Computed values

LDA predicts that a (110)-oriented slab of scandium copper selenide ScCuSe2 (slab thickness of about 11 Å, indexed in the ordered cell, Se atoms nearest the surface replaced with Te) has a calculated Eg of 0.70 eV. HSE06 gives a (110)-oriented surface of tetragonal La4Sc intermetallic in I4/mmm (5.1 Å thin film) a calculated Eg of 0.00 eV. PBEsol predicts that orthorhombic ordered InP0.5As0.5 in Pmc21 (remark: doubtful: the gap is so narrow that the bands may be crossed or inverted) has a calculated Eg of 0.11 eV. r²SCAN predicts that a (001)-oriented surface of monoclinic titanium niobium nitride Ti2Nb3N5 in C2/m (4.8 Å thin film) has a calculated Eg of 0.00 eV.